- CuV15C16 (Im-3m), spin-restricted: r2SCAN crystal density 5.92 g/cm^3, cohesive energy of the solid 6.49 eV/atom, electronic density of states at the Fermi level N(EF) 0.666 per eV per atom
- (10-11)-oriented Pd6Sr2Si surface (R-3m): r2SCAN surface energy γ 1.1 J m⁻²
- PdCs4Te2Cl2 (Cmmm): r2SCAN+rVV10 crystal density 4.90 g/cm^3, energy relative to the most stable decomposition products 27 meV per atom, cohesive energy of the solid 3.25 eV/atom
- (11-20)-oriented Ge28Sb3 surface (R3m): r2SCAN+rVV10 surface energy γ 1.1 J m⁻²
- KTaP2 (I-42d): r2SCAN heat of formation -0.4 eV/atom
- (151)-oriented AlAu4Pd5 surface (Cmmm): PBEsol workfunction 5.2 eV
- SrMn4P6O24 (C2): r2SCAN+U largest atomic magnetic moment 2.52 μB, magnetisation μ0M 0.00 T, energy of the lowest non-ferromagnetic order relative to the ferromagnetic state -10 meV per magnetic atom
- Mn4O10H11F7 (P-1): r2SCAN+rVV10 net magnetic moment μ 0.0 μB per atom